First-principles data

[EAM (force field)] TiAuAl in P-6m2 (remark: doubtful: it relaxed to a cell whose proportions differ from the given one's by over 8%): elastic stiffness coefficient c44 = 11.27 GPa, νH = 0.394, aggregate compressional wave velocity VP = 3.962 km s⁻¹, shear sound speed (polycrystalline) = 1.656 km s⁻¹, θD from the mean sound velocity = 212.9 K
[PET-MAD-S 1.6 (machine-learned potential)] Zr4NbPd3 in P4/mmm: elastic stiffness coefficient c44 = 42.77 GPa, νH = 0.393